DFT results

Mn15Si26 (space group I-42d) by r²SCAN+rVV10 => atomization energy per atom 4.59 eV/atom
D019 Mg0.75Cd0.25 by DFT (r2SCAN) => atomization energy per atom 1.64 eV/atom
Ti2Ga (space group P63/mmc), on the r2SCAN structure by RPA => atomization energy per atom 4.35 eV/atom
CaI2 (space group P-3m1) by DFT (r2SCAN) => atomization energy per atom 3.39 eV/atom; vs experiment: cohesive energy = 221.3 kcal/mol